Simulation summary

Compound & Space group & Case & Theory & Remark & ⁹¹Zr dipolar hyperfine term T (A∥ = a_iso + 2T) [MHz] \\
\hline
ordered Hf₀.₅Zr₀.₅O₂ & #7 & Hf-site W (W_Hf), polar orthorhombic phase, Hf and Zr in alternate (001) planes, charge 0, spin 1, about C1 symmetry, nucleus: Zr with 7 O at 2.04 to 2.26 Å, 3.44 Å from the atom with the most spin & r2SCAN on HSE06 geometries & hardly checked against measurements for such a metal; the isotropic part lacks core polarization; in a test radical the isotropic part was over 25% off the all-electron value & -0.28 \\
polar orthorhombic HfO₂ & #29 & Sc–Zr defect pair (Sc_Hf–Zr_Hf), charge 0, spin 1/2, about C1 symmetry, nucleus: Zr with 7 O at 2.02 to 2.29 Å, part of the defect, 3.73 Å from the atom with the most spin & HSE06 & the electron may be partly the host's own; the isotropic part lacks core polarization & -0.14 \\
monoclinic ZrO₂ & - & Sr–vacancy defect pair (Sr_Zr–Vac_O), charge -1, spin 1/2, on the O site with 3 Zr at a mean 2.09 Å, about C1 symmetry, nucleus: Zr with 6 O at 2.07 to 2.18 Å, with the most spin & PBEsol on HSE06 geometries & hardly checked against measurements for such a metal; the orbital term is left out, and may be large; the isotropic part lacks core polarization & -14.8 \\